We ran r2SCAN on the (110) surface plane of Au₅Ag₄Al in P4/mmm (8.3 Å thick film) and found that its E_surf is 0.99 J/m2.

When the (010) surface plane of ordered GaP₀.₅Sb₀.₅ in Cm (10.2 Å thick film) is calculated with HSE06, the E_surf is 0.58 J/m2.

We ran PBEsol on the (001) surface of Hf2N in Pnnm (4.8 Å film) and found that its E_surf is 2.55 J/m2.

When the (010) surface plane of BaAgBiSe₃ in P2₁/m (8.5 Å thick film) is calculated with SCAN+rVV10 (remark: doubtful: it includes the strain energy of another functional's geometry), the E_surf is 0.56 J/m2.

When the (11-20) surface of Pd2InGa in P63/mmc (8.3 Å film) is calculated with r2SCAN+SOC (remark: doubtful: it includes the strain energy of another functional's geometry), the E_surf is 1.24 J/m2.

When the (110) surface of Sc3CoIn2 in P4/mmm (4.5 Å film) is calculated with vdW-DF2 (remark: doubtful: it includes the strain energy of another functional's geometry), the E_surf is 0.97 J/m2.

We ran PBEsol on the (0001) surface plane of PtCu₃ in P6₃/mmc (4.2 Å thick film) and found that its E_surf is 1.72 J/m2.

We ran r2SCAN on the (100) surface plane of B₅P₂AsSb₂ in C2 (15.3 Å thick film) and found that its E_surf is 1.91 J/m2.

When the (100) surface plane of LaInO in P4/nmm (10.1 Å thick film) is calculated with PBEsol, the E_surf is 0.65 J/m2.

When the (11-20) surface of Mn2Co2SiGe in P-6m2 (6.0 Å film) is calculated with HSE06 (remark: doubtful: it includes the strain energy of another functional's geometry), the E_surf is 1.34 J/m2.

We ran PBEsol on the (001) surface of LaCoO3 in Pnma (10.8 Å film) (remark: doubtful) and found that its E_surf is 1.23 J/m2.

When the (100) surface of SrNbO3 in Pnma (5.7 Å film) is calculated with PBEsol, the E_surf is 1.27 J/m2.

When the (100) surface plane of Y₂Sc₂Ge₂N in I4/mmm (6.4 Å thick film) is calculated with r2SCAN, the E_surf is 1.55 J/m2.

When the (110) surface plane of NbMnIrAl in F4̄3m (4.3 Å thick film) is calculated with r2SCAN (remark: doubtful), the E_surf is 1.88 J/m2.

When the (112̄0) surface plane of LaSF (lanthanum fluorosulfide) in P6̄m2 (16.4 Å thick film) is calculated with vdW-DF-cx (remark: doubtful: it includes the strain energy of another functional's geometry), the E_surf is 1.05 J/m2.

When the (100) surface plane of HfRhNiZn in I4̄m2 (4.0 Å thick film) is calculated with PBEsol, the E_surf is 2.07 J/m2.